First-principles data

| Formula | Symmetry | System | Functional | Remark | Result | lab value |
|---|---|---|---|---|---|---|
| Fe1 Ni4 Pt1 | Cmmm, orthorhombic | biaxially strained by +4.5% in the (100) plane | OFR2 | - | average DOS within approximately ±0.2 eV of the Fermi level 0.989 states/eV per atom; spin polarization around the Fermi energy -66.33 %; maximum site-projected spin moment 3.058 μ_B | - |
| B4 Mo3 | Immm, orthorhombic | in the unit cell of Cr3B4 | GGA-PBEsol | - | average DOS within approximately ±0.2 eV of the Fermi level 0.333 states/eV per atom | - |
| Ge3 Pb1 | P-4m2, tetragonal | biaxially strained by +0.5% in the (110) plane | WC | - | average DOS within approximately ±0.2 eV of the Fermi level 0.121 states/eV per atom | - |
| FeTe | P63/mmc | - | GGA-PBEsol | - | average DOS within approximately ±0.2 eV of the Fermi level 0.833 states/eV per atom; average electron speed at the Fermi level 3.050 10⁵ m/s; spin polarization around the Fermi energy -15.61 %; maximum site-projected spin moment 1.613 μ_B | FeTe (P4/nmm): ordered moment 2 μB (for Fe, approximate value, slight excess Fe, neutron diffraction) |
| Rh3 Ta1 | P6_3/mmc, hexagonal | - | r²SCAN | - | average DOS within approximately ±0.2 eV of the Fermi level 0.644 states/eV per atom; Voigt–Reuss–Hill shear modulus 142.7 GPa; Hill-averaged Young's modulus 366.9 GPa; elastic stiffness constant C11 486.3 GPa; elastic stiffness constant C12 181.3 GPa; elastic stiffness constant C13 174.8 GPa | - |
| Mn1 Pd1 Pt3 | Imm2, orthorhombic | - | HSE | not the ground state | average DOS within approximately ±0.2 eV of the Fermi level 0.468 states/eV per atom; spin polarization around the Fermi energy -46.65 %; maximum site-projected spin moment 4.377 μ_B | - |
| Ge1 Hf1 Ru1 | P-6m2, hexagonal | - | r²SCAN | - | average DOS within approximately ±0.2 eV of the Fermi level 0.601 states/eV per atom; average electron speed at the Fermi level 4.729 10⁵ m/s; Voigt–Reuss–Hill shear modulus 52.93 GPa; Hill-averaged Young's modulus 145.1 GPa; elastic stiffness constant C11 305.3 GPa; elastic stiffness constant C12 237.6 GPa | - |
| Ir1 Ru4 V5 | P4/mmm, tetragonal | - | LAK | - | average DOS within approximately ±0.2 eV of the Fermi level 1.214 states/eV per atom | - |
| C3 Cr1 Hf1 Ta2 | R3m, rhombohedral | in the unit cell of HfTa2NbC3 | BEEF-vdW | - | average DOS within approximately ±0.2 eV of the Fermi level 0.572 states/eV per atom; spin polarization around the Fermi energy -4.48 %; maximum site-projected spin moment 2.096 μ_B | - |
| C1 La1 Ru2 Si2 Y1 | Cm, monoclinic | - | r²SCAN | - | average DOS within approximately ±0.2 eV of the Fermi level 0.402 states/eV per atom | - |
| Co2NiAgAl4 | Pmm2 | - | GGA-PBEsol | - | average DOS within approximately ±0.2 eV of the Fermi level 0.445 states/eV per atom; Voigt–Reuss–Hill shear modulus 72.21 GPa; Hill-averaged Young's modulus 188.8 GPa; maximum site-projected spin moment 0.137 μ_B; polycrystalline Poisson's ratio ν (Hill average) 0.307; longitudinal sound speed in the polycrystalline material 6.319 km s⁻¹ | - |
| Ba1 Mn4 P4 Y1 | P4/mmm, tetragonal | at a pressure of 1.5 GPa | HSE | - | average DOS within approximately ±0.2 eV of the Fermi level 0.260 states/eV per atom; spin polarization around the Fermi energy -20.83 %; maximum site-projected spin moment 4.171 μ_B | - |
| Ti2InGe | P4/mmm | - | LDA | - | average DOS within approximately ±0.2 eV of the Fermi level 0.549 states/eV per atom; average electron speed at the Fermi level 3.729 10⁵ m/s | - |
| RhCu2 | Cmcm | on the lattice of NiCu2 | GGA-PBEsol | - | average DOS within approximately ±0.2 eV of the Fermi level 0.972 states/eV per atom; Voigt–Reuss–Hill shear modulus 88.27 GPa; Hill-averaged Young's modulus 243.6 GPa; polycrystalline Poisson's ratio ν (Hill average) 0.380; longitudinal sound speed in the polycrystalline material 6.259 km s⁻¹; transverse wave speed cT in a polycrystalline solid 2.756 km s⁻¹ | - |
| Ag1 Au5 Sb1 | P4/mmm, tetragonal | biaxially strained by -4.5% in the (100) plane | vdW-DF | - | average DOS within approximately ±0.2 eV of the Fermi level 0.358 states/eV per atom; strain energy 20.45 meV/atom; direction-averaged in-plane stress σip (positive for tension) -4.020 GPa | - |
| Al2 Cu1 Ti2 | I4mm, tetragonal | biaxially strained by +2% in the (001) plane | LDA | - | average DOS within approximately ±0.2 eV of the Fermi level 0.676 states/eV per atom | - |
| Ir1 Ni1 Sr1 | Imma, orthorhombic | +1.6% strain along the [100] axis, no transverse cell relaxation | HSE | - | average DOS within approximately ±0.2 eV of the Fermi level 0.484 states/eV per atom; strain energy 3.134 meV/atom; uniaxial stress (tension positive) 3.445 GPa | - |
| C2 Mo1 Ta1 | P-6m2, hexagonal | strained +2.25% in shear between [0001] and [11-20] | MN15-L | - | average DOS within approximately ±0.2 eV of the Fermi level 0.484 states/eV per atom; average electron speed at the Fermi level 3.789 10⁵ m/s | - |
| CoNiS3 | R-3 | - | r²SCAN | - | average DOS within approximately ±0.2 eV of the Fermi level 0.700 states/eV per atom | - |
| Al3 Ni2 Pt1 | P3m1, trigonal | (10-10) in-plane biaxial strain of +1%, no out-of-plane cell relaxation | rVV10 | - | average DOS within approximately ±0.2 eV of the Fermi level 0.545 states/eV per atom; strain energy 2.783 meV/atom; direction-averaged in-plane stress σip (positive for tension) 3.095 GPa | - |
| Hf2CrMn3 | R-3m | +2.4% biaxial strain in the (10-10) plane | AM05 | - | average DOS within approximately ±0.2 eV of the Fermi level 1.031 states/eV per atom; spin polarization around the Fermi energy 33.71 %; maximum site-projected spin moment 1.067 μ_B | - |
| Au2 Ni1 Sn4 | R-3m, rhombohedral | in the unit cell of PdAu2Sn4 | optPBE-vdW | - | average DOS within approximately ±0.2 eV of the Fermi level 0.474 states/eV per atom | - |
| Al1 C2 Ge1 W4 | P-6m2, hexagonal | - | HSEsol | - | average DOS within approximately ±0.2 eV of the Fermi level 0.411 states/eV per atom; Voigt–Reuss–Hill shear modulus 110.3 GPa; Hill-averaged Young's modulus 287.2 GPa; elastic stiffness constant C11 364.8 GPa; elastic stiffness constant C12 117.7 GPa; elastic stiffness constant C13 210.2 GPa | - |
| Pd7PbP2 | I4/mmm | - | GGA-PBEsol | doubtful | average DOS within approximately ±0.2 eV of the Fermi level 0.414 states/eV per atom | - |